Simulation summary

| Compound | Symmetry | System | Method | Remark | Result |
|---|---|---|---|---|---|
| rhombohedral carbonyl sulfide | R3m | - | r2SCAN+rVV10 | - | directionally averaged hole effective mass (harmonic mean) 3.403 m₀ |
| Ba2Zn7In | P-4m2 | - | vdW-DF3-opt2 | - | calculated band gap Eg 0.00 eV |
| Fe3Ir2PdNi6 | Pmm2 | - | MACE-MPA-0 (machine-learned potential) | - | atomic volume 12.3 Å³/atom |
| tetragonal ZnGaAlO4 | I-4 | - | r2SCAN | - | volumetric mass density 4.311 g/cm3; average nearest-neighbor distance 1.810 Å; lattice constant a 4.481 Å; c lattice constant 8.674 Å; average of the 3 shortest interatomic distances from the O site 1.867 Å |
| rhombohedral Y6WSe12 | R-3 | - | r2SCAN+rVV10 | - | calculated band gap Eg 0.45 eV |
| orthorhombic Nb3VO8 | Pmmm | - | r2SCAN | - | N(E) within ~0.4 eV of EF 0.401 states/eV per atom; spin polarization near EF 46.43 %; maximum site-projected spin moment 2.011 Bohr magnetons |
| cubic AuSnSb | F-43m | - | LDA | - | calculated band gap Eg 0.00 eV |
| cubic Co3RuAl4 | Im-3m | - | MS-B86bl | - | atomic volume 12.0 Å³/atom |
| lapieite (CuNiSbS3) | - | +1% (001) biaxial strain | SevenNet-l3i5+D3(BJ) (machine-learned potential) | doubtful: it relaxed to a cell whose proportions differ from the given one's by over 8% | strain energy 0.732 meV atom⁻¹; average in-plane normal stress (+ tensile, − compressive) 0.652 GPa |
| monoclinic HfMo3C2N2 | C2/m | - | HSE06 | - | N(E) within ~0.2 eV of EF 0.116 states/eV per atom |
| Ti2FeIr2CuGa2 | P-4m2 | -1.5% biaxial strain in the (001) plane, other dimensions held | r2SCAN | doubtful | strain energy 8.853 meV atom⁻¹; average in-plane normal stress (+ tensile, − compressive) -6.937 GPa |
| AgNi2SbTe4 | I-42m | - | r2SCAN | - | volumetric mass density 6.341 g/cm3; average nearest-neighbor distance 2.555 Å; lattice constant a 6.009 Å; c lattice constant 12.44 Å; average of the 4 shortest interatomic distances from the Ni site 2.465 Å |
| orthorhombic Sc2Mn4SiGeC2 | Amm2 | under +6.75% shear between [100] and [001] | r2SCAN | - | N(E) within ~0.2 eV of EF 0.417 states/eV per atom; spin polarization near EF -12.23 %; maximum site-projected spin moment 1.927 Bohr magnetons; strain energy 13.77 meV atom⁻¹; shear stress 4.971 GPa |
| tetragonal Au3Cu4Si | P4/mmm | - | WC | doubtful: it includes the strain energy of another functional's geometry | formation energy from the elements -0.02 eV/atom |
| trigonal Mn2Ga3 | P-3m1 | spin-paired calculation | PBEsol | - | N(E) within ~0.4 eV of EF 1.226 states/eV per atom; E − EFM (FM-initialized reference) 185.2 meV per Mn atom |
| monoclinic C4H8N2O4 | C2/m | under +1.2% shear between [100] and [010] | HSE06+D3 | doubtful | conduction-band effective mass 1.70 m₀ |